{"formula": "amorphous InGaZnO4 with 6.9 OH per nm²", "case": "band of the O-H stretch of OH bonded to Al and In (one mode per cell) at the reacting site after the step O-H* + O-AlCl2* → (O)2AlCl* + HCl (earlier: AlCl3 monomer binds at O-H and loses Cl as HCl), 1.2 nm² cell", "xc": "r²SCAN+rVV10", "remark": "one small patch, and a learned potential made the glass; other bonds also changed, which the equation doesn't show; the product may have lower forms", "mean length of the bonds involved in the stretch [angstrom]": 0.960, "interatomic force constant along the bond axis, from the Cartesian Hessian [eV/Å²]": 50.5}
{"formula": "amorphous phase of In-Ga-Zn-O with 1:4:1 cation stoichiometry", "case": "O atom (bonded to 1 In and 2 Ga; 3.42 Å from the defect) at interstitial H (charge -1; as H on metal; nearest metals Ga at 1.7 Å, Zn at 1.9 Å, Zn at 2.6 Å, Ga at 3.1 Å and Ga at 3.3 Å)", "xc": "r²SCAN", "remark": "such values missed their lab check; a learned potential made the glass; usually not the lowest form at this charge", "¹⁷O quadrupole coupling constant (C_Q) [MHz]": 5.42, "electric-field-gradient (EFG) asymmetry η": 0.72}
{"formula": "amorphous ternary oxide containing indium and gallium in a mole ratio of 1 to 1", "case": "O atom (bonded to 1 In and 2 Ga at 1.81 to 2.27 Å), defect-free, quenched sample 7", "xc": "HSE06 on r²SCAN geometries", "remark": "such values missed their lab check; a learned potential made the glass", "¹⁷O quadrupole coupling constant (C_Q) [MHz]": 4.06}
{"formula": "(101) surface of α-cristobalite SiO2 with 4.9 Q³ silanols per nm²", "case": "reaction O-SiH3* + tBuOH → O-SiH2(OtBu)* + H2 (co-reactant's ligand exchange; following O-H* + SiH3(NiPr2) → O-SiH3* + HNiPr2; the grafted Si is bonded to one O of the surface), 1.63 nm² cell", "xc": "HSE06-D3(BJ)//r²SCAN+rVV10 with a ωB97M-V cluster correction", "remark": "not checked against measurements", "E_ads before reaction (negative = bound) [eV]": -0.95, "overall reaction energy ΔE (isolated reactants → isolated products) [eV]": -1.34, "energy of the adsorbed products relative to the separated reactants, prior to desorption [eV]": -1.39, "gaseous product desorption energy [eV]": 0.05}
{"formula": "oxygen vacancy in amorphous mixed In–Zn oxide, metal ratio In:Zn = 5:1", "case": "174-atom sample no. 6", "xc": "HISS + transition-state theory with r²SCAN prefactors", "remark": "a learned potential made the glass; not checked against measurements", "log10 D (cm²/s) at 100 °C, q = +2": -20.6}
{"formula": "hydroxylated monoclinic HfO2 (-111) facet with 2.3 terminal OH and 2.3 μ-OH groups per nm²", "case": "Ga atom (in C4H10Ga; bonded to 2 C, and to 2 O of the surface) of the adsorbed product of the step O-H* + GaEt3 → O-GaEt2* + C2H6, coverage 0.76 per nm²", "xc": "r²SCAN on r²SCAN+rVV10 geometries", "remark": "the product may have lower forms", "ground-state QTAIM charge of Ga [e]": 1.48, "Ga Bader charge (core-hole state, incl. hole charge) [e]": 1.79, "ΔN_Bader of the adsorbate (core-hole state minus ground state, overestimates charge transfer)": 0.25}
{"formula": "AlSb (F-43m) with Se on 6.25% of the Sb sites (1.1×10²¹ cm⁻³)", "case": "periodic array of neutral dopants, at the undoped r2SCAN+rVV10 lattice, no spin-orbit coupling", "xc": "LAK on r²SCAN geometries", "remark": "not checked against measurements; one dopant per cell can't show mixed charge states", "number of conduction-band electrons per donor": 1}
{"formula": "α-Al2O3", "sg": "R-3c", "case": "Cl on O's site next to Ga on Al's site, charge +2, spin 1/2, about C1 symmetry, nucleus: Al with 6 O at 1.81 to 2.02 Å, 1.86 Å from the atom with the most spin", "xc": "r²SCAN on HSE06 geometries", "Voronoi spin population of the atom [electrons]": -0.008}
{"formula": "an As vacancy near the interface of Al2O3 on cation-terminated In0.5Ga0.5As(001)", "case": "7.9 Å into the In0.5Ga0.5As from interface 1, the upper cation-terminated (001) face of In0.5Ga0.5As against Al2O3, at a site bonded to 2 Ga + 2 In", "xc": "TASK", "remark": "one site in one model; a metastable level in HSE06; the same calculation in HSE06 missed its lab check", "thermodynamic charge-state transition energy (+1/0) from the valence band top of In0.5Ga0.5As [eV]": 0.62}
{"formula": "amorphous phase of In-Ga-Zn-O with 5:1:6 cation stoichiometry", "case": "O atom (bonded to 1 In, 1 Ga and 2 Zn; 2.90 Å from the defect) at interstitial H (charge -1; as H on metal; nearest metals In at 1.8 Å, Ga at 2.2 Å, Zn at 2.6 Å, Zn at 2.7 Å and Ga at 2.9 Å)", "xc": "r²SCAN", "remark": "such values missed their lab check; a learned potential made the glass; usually not the lowest form at this charge", "¹⁷O quadrupole coupling constant (C_Q) [MHz]": -1.82, "electric-field-gradient (EFG) asymmetry η": 0.77}
{"formula": "magnesium oxide", "sg": "Fm-3m", "case": "Al substitutional on Mg adjacent to a Sc substitutional on Mg, charge +1, spin 1/2, about C2v symmetry, nucleus: O with 6 Mg at 2.08 to 2.13 Å, 3.62 Å from the atom with the most spin, mean of 4 alike", "xc": "r²SCAN on HSE06 geometries", "nuclear quadrupole coupling constant of ¹⁷O [MHz]": -0.32, "Voronoi spin population of the atom [electrons]": 0.005}
{"formula": "gas-phase protolysis Pt(CH3)3Cp + HI → Pt(CH3)2CpI + CH4", "xc": "ωB97M-V//ωB97X-D3(BJ)", "Eckart tunnelling factor κ at 100 °C for the highest TS": 1.7, "Eckart tunnelling factor κ at 200 °C for the highest TS": 1.4, "Eckart tunnelling factor κ at 300 °C for the highest TS": 1.2, "Eckart tunnelling factor κ at 400 °C for the highest TS": 1.2}